| Crystal | Space group | Functional | Result |
|---|---|---|---|
| Sr₄Ru₆O₁₈Cl | I23 | r2SCAN | electric field gradient Vzz at Sr 4.79 ×10²¹ V/m²; electric field gradient asymmetry η at the strontium nucleus 0.17; abs(CQ) for Sr 35.4 MHz; highest Sr NQR frequency 5.88 MHz; electric field gradient Vzz at Ru -4.01 ×10²¹ V/m²; electric field gradient asymmetry η at the ruthenium nucleus 0.70 |
| C₁₀H₁₆Ag₂I₄N₄ | P1̄ | r²SCAN+rVV10 | electric field gradient Vzz at Ag 3.54 ×10²¹ V/m²; electric field gradient asymmetry η at the silver nucleus 0.28 |
| LuInF₆ | Fm3̄m | r2SCAN | electric field gradient Vzz at Lu 0.00 ×10²¹ V/m²; electric field gradient Vzz at In 0.00 ×10²¹ V/m²; electric field gradient Vzz at F 9.43 ×10²¹ V/m²; electric field gradient asymmetry η at the fluorine nucleus 0.00 |
| PbY₂I₂ | R3̄m | r²SCAN+rVV10 | electric field gradient Vzz at Pb 0.63 ×10²¹ V/m²; electric field gradient asymmetry η at the lead nucleus 0.00; electric field gradient Vzz at Y 0.46 ×10²¹ V/m²; electric field gradient asymmetry η at the yttrium nucleus 0.00; electric field gradient Vzz at I -3.14 ×10²¹ V/m²; electric field gradient asymmetry η at the iodine nucleus 0.00 |
| Sc₈C₂N₃ | C2/m | r2SCAN | electric field gradient Vzz at C 0.72 ×10²¹ V/m²; electric field gradient asymmetry η at the carbon nucleus 0.06 |
| Zr9In2Sn | P4/mmm | r2SCAN | electric field gradient Vzz at In 0.07 ×10²¹ V/m²; electric field gradient asymmetry η at the indium nucleus 0.00; abs(CQ) for In 1.25 MHz; highest In NQR frequency 0.209 MHz; electric field gradient Vzz at Sn 0.50 ×10²¹ V/m²; electric field gradient asymmetry η at the tin nucleus 0.00 |
| TiIrZn₃ | P2₁/m | r2SCAN | electric field gradient Vzz at Ti 6.71 ×10²¹ V/m²; electric field gradient asymmetry η at the titanium nucleus 0.05; abs(CQ) for Ti 40.0 MHz; highest Ti NQR frequency 8.58 MHz |
| Sr₃Cu₂O₄F₂ | I4/mmm | r²SCAN+U | electric field gradient Vzz at Cu -5.19 ×10²¹ V/m²; electric field gradient asymmetry η at the copper nucleus 0.00; abs(CQ) for Cu 27.6 MHz; highest Cu NQR frequency 13.8 MHz; electric field gradient Vzz at O 11.1 ×10²¹ V/m²; electric field gradient asymmetry η at the oxygen nucleus 0.48 |
| Cs₂AgPbF₆ | Fm3̄m | r2SCAN | electric field gradient Vzz at Cs 0.00 ×10²¹ V/m²; electric field gradient Vzz at Ag 0.00 ×10²¹ V/m²; electric field gradient Vzz at Pb 0.00 ×10²¹ V/m²; electric field gradient Vzz at F 10.1 ×10²¹ V/m²; electric field gradient asymmetry η at the fluorine nucleus 0.00 |
| Zr₃Co₂CuAl₃ | P6̄2m | r2SCAN | electric field gradient Vzz at Al 1.56 ×10²¹ V/m²; electric field gradient asymmetry η at the aluminum nucleus 0.69; abs(CQ) for Al 5.54 MHz; highest Al NQR frequency 1.54 MHz |
| Sc2Rh5B2Sb | P4/mbm | r2SCAN | electric field gradient Vzz at Sc 1.60 ×10²¹ V/m²; electric field gradient asymmetry η at the scandium nucleus 0.84; abs(CQ) for Sc 8.51 MHz; highest Sc NQR frequency 1.68 MHz; electric field gradient Vzz at B -0.57 ×10²¹ V/m²; electric field gradient asymmetry η at the boron nucleus 0.34 |
| hexagonal YbMnO₃ | P6₃cm | r²SCAN+U | electric field gradient Vzz at Mn 1.53 ×10²¹ V/m²; electric field gradient asymmetry η at the manganese nucleus 0.12; abs(CQ) for Mn 12.2 MHz; highest Mn NQR frequency 3.66 MHz |
| BaLaCuCoO₅ | P4mm | r²SCAN+U | electric field gradient Vzz at Co 17.7 ×10²¹ V/m²; electric field gradient asymmetry η at the cobalt nucleus 0.00; abs(CQ) for Co 179 MHz; highest Co NQR frequency 38.5 MHz |
| CsRbGeOSeS | C2/m | r²SCAN+rVV10 | electric field gradient Vzz at O -9.30 ×10²¹ V/m²; electric field gradient asymmetry η at the oxygen nucleus 0.95; abs(CQ) for O 5.76 MHz; highest O NQR frequency 1.53 MHz; electric field gradient Vzz at Se 36.9 ×10²¹ V/m²; electric field gradient asymmetry η at the selenium nucleus 0.19 |
| Pt₂CuSn₄ | R3̄m | r2SCAN | electric field gradient Vzz at Cu -6.48 ×10²¹ V/m²; electric field gradient asymmetry η at the copper nucleus 0.00; abs(CQ) for Cu 34.5 MHz; highest Cu NQR frequency 17.2 MHz |
| K₄AgCd₃F₁₂ | Im3̄m | r2SCAN | electric field gradient Vzz at Cd 6.51 ×10²¹ V/m²; electric field gradient asymmetry η at the cadmium nucleus 0.00 |